Computed values

With r2SCAN+rVV10, we obtain for Sr3Sc2Bi4 (C2/m) a cell volume per atom of 35.1 Å^3/atom.
With r2SCAN+rVV10, we obtain for HfZr3Se8 (R-3m) a cell volume per atom of 26.2 Å^3/atom.